Computed values

Formula & Symmetry & Case & Method & Remark & Strain normal to the (001) plane [%] \\
\hline
intermetallic Co$_2$Ag & I4/mmm & -3.6% (001) biaxial strain & DFT-PBEsol & - & 4.982 \\
rutile IrO$_2$ & - & -0.75% (001) biaxial strain & DFT-PBEsol & - & 0.504 \\
Zn3SiO5 & P4/nmm & +1% biaxial strain in the (001) plane & DFT-PBE & - & -1.034 \\
copper selenide (CuSe) & P4/nmm & +2.4% (001) biaxial strain & PBE+D3(BJ) & - & -2.184 \\
barium aluminum tantalum oxide (Ba$_2$AlTaO$_6$) & P4/mmm & +2% (001) biaxial strain & DFT-PBEsol & - & -1.640 \\
ordered In$_{0.5}$Ga$_{0.25}$Al$_{0.25}$Sb & P$\bar{4}$m2 & -1.2% (001) biaxial strain & DFT-PBEsol & - & 1.231 \\
manganese sulfide (MnS) & I$\bar{4}$m2 & +2% (001) biaxial strain & DFT-PBE & - & -2.619 \\
AgPb$_4$O$_4$Cl & P4/n & -1.5% (001) biaxial strain & rev-vdW-DF2 & - & 0.796 \\
Zr$_4$CAs$_4$ & I4/mmm & -2.4% (001) biaxial strain & DFT-PBEsol & - & 3.327 \\
YScV$_2$Si$_4$S$_4$ & I4mm & +2.4% (001) biaxial strain & DFT-r2SCAN & - & -1.444 \\
copper titanium sulfide (Cu$_4$TiS$_4$) & I$\bar{4}$2m & -3% (001) biaxial strain & DFT-PBEsol & - & 3.367 \\
LiNaO & P4/nmm & -1.6% biaxial strain in the (001) plane & DFT-PBEsol & - & 1.224 \\
aluminum hafnium vanadium oxide (AlHf$_2$VO$_8$) & I$\bar{4}$ & +1.2% (001) biaxial strain & DFT-PBE & - & -1.000 \\
intermetallic MnFe$_3$Ni$_{12}$ & P4/mmm & +0.8% (001) biaxial strain & DFT-PBEsol & - & -0.886 \\
stannite Cu$_2$CdSnTe$_4$ & - & +1.2% (001) biaxial strain & DFT-PBEsol & - & -1.557 \\
intermetallic TiMoRh$_3$Co$_3$ & P4mm & -0.8% (001) biaxial strain & DFT-PBEsol & - & 0.769 \\
ruthenium cobalt nickel silicide (RuCoNi$_2$Si$_8$) & P4mm & -0.5% (001) biaxial strain & DFT-PBE & - & 0.609 \\
SnGeSi14 & P-42m & -1.6% biaxial strain in the (001) plane & DFT-PBE & - & 1.208 \\
intermetallic Zr$_2$Al & I4/mcm & +1.6% (001) biaxial strain & DFT-PBEsol & - & -2.128 \\
intermetallic Pt$_2$Ru$_3$ & I4/mmm & +0.8% (001) biaxial strain & DFT-PBE & - & -0.759 \\
lead titanium niobium oxide (Pb$_2$TiNbO$_6$) & P4/mmm & -0.75% (001) biaxial strain & DFT-PBE & - & 0.577 \\
titanium hydride (Ti$_4$H$_5$) & P$\bar{4}$2m & +1.5% (001) biaxial strain & DFT-PBE & - & -1.791 \\
scandium gallium nitride (Sc$_5$GaN$_6$) & P4/mmm & -2% (001) biaxial strain & DFT-PBEsol & - & 1.254 \\
potassium manganese phosphide (KMnP) & P4/nmm & -3% (001) biaxial strain & DFT-PBE & not the ground state & 2.585 \\